| formula | space group | functional | result |
|---|---|---|---|
| orthorhombic TaNb₂Mo₂(001) surface | Cmcm | r²SCAN | WF 4.64 eV |
| monoclinic Zn₃SeS₂(133̄) surface | Cc | r2SCAN+rVV10 | E_surf 0.64 J m-2 |